First-principles data

tetragonal RhPt2Zn [#123] by LDA → density of states within about 0.2 eV of the Fermi level 0.763 states/eV per atom, mean Fermi velocity 4.410 10⁵ m/s
eta-Hf3N2 [R-3m] by r2SCAN → density of states within about 0.2 eV of the Fermi level 0.255 states/eV per atom